Al(CH₃)₂Cl/Ni₂Al₃(101̄1) (Al-terminated) by RPBE//rev-vdW-DF2 (remark: the same calculation in rev-vdW-DF2 missed its lab check on binding energies) -> harmonic free energy of adsorption at 10 Pa (200 °C) 0.44 eV, harmonic free energy of adsorption at 10 Pa (300 °C) 0.72 eV, harmonic free energy of adsorption at 10 Pa (400 °C) 0.99 eV